r2SCAN gives Ru Σ7 (0001) twist GB (hcp) with S (solute on the Ru site 2.7 Å away from the interface plane, boundary area of 1.33 nm² per solute atom) (remark: this method missed its lab check) a segregation energy from a substitutional site in bulk Ru (negative if bound) of -0.25 eV.

r2SCAN+rVV10 predicts that F at the coincidence interface of Ru(0001) with two sheets of graphene (one solute atom per 0.82 nm², matched at 13:16 surface cells, rotated by 13.9°, graphene strained by -1% and -1%) (remark: not checked against measurements; an idealized interface, with no sites tried inside the graphene) has a segregation energy from a substitutional site in bulk Ru (negative if bound) (most stable site) of -3.42 eV.

r2SCAN gives Ta at the coincidence boundary between Ru (0001) and hexagonal wurtzite AlN (0001̄) terminated by N (solute occupying an Ru site 1.0 Å from the interface plane, one per 0.76 nm², surface cells matched 4:3, rotated by 30°, AlN strained 0.5% and 0.5%) (remark: not checked against measurements; an idealized interface, with no sites tried inside the AlN) a segregation energy from a substitutional site in bulk Ru (negative if bound) of -0.55 eV.